Computed values

magnesium antimonate (MgSb2O6) (space group P-31m) by MACE-MPA-0 (machine-learned potential) => lowest optical-branch frequency at the BZ center (negative for an imaginary mode) 120.7 cm-1
AgCo (space group P4/nmm), in the CoPt lattice by HISS => theoretical E_gap 0.00 eV
BiIn2As (space group P-4m2) by SCAN+rVV10 => heat of formation -0.13 eV/atom
Ti4AuAl3 (space group P4/mmm) by DFT-PBEsol => C33 176.5 GPa, C44 113.8 GPa, Poisson's ratio (Voigt–Reuss–Hill average) 0.281, longitudinal acoustic velocity (polycrystalline average) 5.936 km/s, transverse wave speed cT in a polycrystalline solid 3.278 km/s, ΘD (elastic) 432.8 K
ZnAgCaSi2 (space group I-4m2) by DFT-HSE06 => theoretical E_gap 0.00 eV
La2Ru2CPb2 (space group C2/m) by AM05 => theoretical E_gap 0.00 eV
Zn4P6N12S (space group I-43m), uniaxial [111] strain of -4.5% by DFT-PBEsol => me* 2.35 m_0
Sn3SeTe2 (space group P-3m1), P-3m1 ordering, 17% unlike pairs by DFT-HSE06 (remark: doubtful: it includes the strain energy of another functional's geometry) => E − E(P-3m1 order, 33% unlike pairs) -0.197 meV/atom
Al4InP4Sb (space group R3m), (0001) plane strained biaxially by +2% by DFT-HSE06 => unit-cell parameter a 4.104 angstrom, cell parameter along the c axis 48.87 angstrom, theoretical density 3.274 g/cm^3, ⟨dNN⟩ 2.405 angstrom, shortest Sb nearest-neighbour distance 2.585 angstrom, first-shell Sb bond distance (max.) 2.804 angstrom
D8m pentatungsten trisilicide by DFT-PBEsol => D(E) averaged from about 0.4 eV below to about 0.4 eV above EF 0.567 states/eV per atom
Cu3AsTe4 (space group Pmn21), +0.75% biaxial strain in the (001) plane by DFT-r2SCAN => unit-cell parameter a 8.483 angstrom, cell length b 7.285 angstrom, cell parameter along the c axis 6.915 angstrom, theoretical density 6.030 g/cm^3, ⟨dNN⟩ 2.563 angstrom, shortest Te nearest-neighbour distance 2.540 angstrom
PbAlAg2La (space group I4mm), I4mm ordering, 100% unlike pairs by DFT-PBEsol => volume per atom 22.9 Å³/atom